DFT results

Pb$_2$SSe (R-3m, #166) (+3% equibiaxial strain in (11-20)) was studied in PET-OMAD-S (machine-learned potential), where its strain-induced change in total energy equals 12.25 meV per atom and its ⟨σ$_∥$⟩ (tension positive) equals 2.317 GPa. fluorite-type Ga$_2$Pt (Fm-3m, #225) (-0.8% equibiaxial strain in (001)) was studied in SevenNet-0 (machine-learned potential), where its strain-induced change in total energy equals -0.264 meV per atom and its ⟨σ$_∥$⟩ (tension positive) equals 0.197 GPa. CoPtOSe (R3m, #160) (uniaxial ε_[11-20] = +3%, ε$_⊥$ = 0) was studied in CHGNet 0.3.0 (machine-learned potential), where its strain-induced change in total energy equals 4.433 meV per atom and its axial stress under uniaxial loading (tensile positive) equals 2.649 GPa. SnLi$_8$O$_6$ (R-3, #148) (-1% equibiaxial strain in (10-10)) was studied in PBEsol, where its strain-induced change in total energy equals 1.385 meV per atom and its ⟨σ$_∥$⟩ (tension positive) equals -2.073 GPa. Within MACE-MPA-0+D3(BJ) (machine-learned potential), CuLaOSe (P4/nmm, #129) ((001)-plane biaxial strain: -2.4%, cell clamped out of plane) is found to have a strain-induced change in total energy of 14.72 meV per atom and a ⟨σ$_∥$⟩ (tension positive) of -5.990 GPa. Ni6BSi2 (P-62m) (+2.25% shear strain between [1-100] and [11-20]) was studied in SevenNet-l3i5 (machine-learned potential), where its strain-induced change in total energy equals 1.038 meV per atom and its tangential stress equals 1.441 GPa. Bi$_2$Te$_3$ (R-3m, #166) (+2.4% equibiaxial strain in (0001)) was studied in PBE+D3(BJ), where its strain-induced change in total energy equals 7.293 meV per atom and its ⟨σ$_∥$⟩ (tension positive) equals 1.406 GPa. In$_2$SbBi (P2$_1$/m, #11) ((001)-plane biaxial strain: +2.4%, cell clamped out of plane) was studied in PBE (remark: doubtful), where its strain-induced change in total energy equals 7.715 meV per atom. ReRu (P3m1) (+1.5% biaxial strain in the (0001) plane) was studied in PET-OMat-S (machine-learned potential), where its strain-induced change in total energy equals 12.54 meV per atom and its ⟨σ$_∥$⟩ (tension positive) equals 8.824 GPa. Within Tersoff (force field), SiGe (P-6m2, #187) (uniaxial strain ε = -0.8% along [11-20]) is found to have a strain-induced change in total energy of 0.605 meV per atom and an axial stress under uniaxial loading (tensile positive) of -1.134 GPa. ScInN2 (R-3m) (-0.8% biaxial strain in the (0001) plane) was studied in PET-OMat-S+D3(BJ) (machine-learned potential), where its strain-induced change in total energy equals 1.975 meV per atom and its ⟨σ$_∥$⟩ (tension positive) equals -3.359 GPa. Within PET-OMat-S (machine-learned potential), Hg$_2$CdZnS$_2$Te$_2$ (P3m1, #156) (-2% equibiaxial strain in (0001)) is found to have a strain-induced change in total energy of 5.673 meV per atom and a ⟨σ$_∥$⟩ (tension positive) of -1.559 GPa.